crystal  functional  remark  shortest C-Sc distance (adsorbate C, surface Sc) [angstrom]  shortest H-Sc distance (adsorbate H, surface Sc) [angstrom]  shortest I-Sc distance (adsorbate I, surface Sc) [angstrom]  r_max(C–H), adsorbate-internal bonds [angstrom]  intramolecular C–Si bond length of the adsorbed species [angstrom]  intramolecular Si–I bond length of the adsorbed species [angstrom]
SiICH3 adsorbed on the (010) surface of ScSi with mixed Sc/Si termination (lattice parameters c < a < b)  rev-vdW-DF2  some starts fell apart, so it may be short-lived  2.55  2.26  2.92  1.12  1.95  2.72